Simulation summary

AgZr3 (space group Pm-3m), O_i^0, 32-atom cell, Zr-rich / DFT (PBEsol) / defect formation energy: -5.4 eV
(0001) CrSi2-type Ge2Ta surface, 6.7 Å film / DFT (PBEsol) / density of states within about 0.2 eV of the Fermi level: 0.940 states/eV per atom
bcc Au / DFT (PBE) (remark: doubtful) / density of states within about 0.2 eV of the Fermi level: 0.229 states/eV per atom
HfS4Ti (space group P2/m), two-dimensional (2D) nanosheet, 1 layer / DFT (PBEsol) / electron affinity: 5.9 eV
orthorhombic BaCl2 (space group Pnma), V_Cl^0 (3-fold site), 24-atom cell / DFT (PBEsol) / net spin moment of the cell: 1 μB / largest spin moment on one atom: 0.031 μB
Mo2S3Te (space group P3m1), V_S^0 (site 3 of 3), 24-atom cell / DFT-LDA (remark: doubtful) / net spin moment of the cell: 0.000 μB
anti-Ruddlesden-Popper Ca4OSb2, V_O^0, 35-atom cell, from the pure elements / vdW-DF / defect formation energy: 6.8 eV
MoN2Nb (space group P-6m2), Mo_Nb^0, 48-atom cell / r2SCAN+D3(BJ) / density of states within about 0.4 eV of the Fermi level: 0.547 states/eV per atom
Cd2GeO12Sn3Zn2 (space group R3) / DFT (PBEsol) / volume: 12 Å³ per atom
ZrRuNiSi2 (space group I-4m2) / r2SCAN+rVV10 (remark: doubtful: it includes the strain energy of another functional's geometry) / energy of formation: -0.8 eV per atom
GeS4Sc2 (space group I-4m2) / DFT-LDA / volume: 19 Å³ per atom
BN (space group Cmc21), under +1.6% of biaxial strain in the (11-20) plane / DFT (PBEsol) / computed widest gap near the Fermi level: 4.901 eV / computed gap between filled and empty levels: 4.901 eV [measured: unstrained BN (phase not stated): band gap 6.0 eV]
Ba2BiIn (space group Amm2) / PW91 / computed band gap: 0.0 eV
BaTe2S (space group P-421m) / DFT (PBEsol) (remark: doubtful: the cell and its end members may not have kept one structure) / energy of mixing from BaTe3 and BaS3 in the P-421m structure: 141.7 meV/atom
(100) Ga2InPSb2 surface (space group I-4m2), 8.5 Å film / DFT (PBEsol) (remark: doubtful: the gap is so narrow that the bands may be crossed or inverted) / computed smallest direct gap: 0.118 eV
Fe2PdPt (space group Pmmm) / DFT (PBEsol) / density of states within about 0.2 eV of the Fermi level: 0.639 states/eV per atom / spin polarisation near the Fermi level: -46.06 % / largest spin moment on one atom: 2.950 μB / shear modulus (Hill average): 99.39 GPa / Young's modulus (Hill average): 257.9 GPa / Poisson's ratio (Hill average): 0.297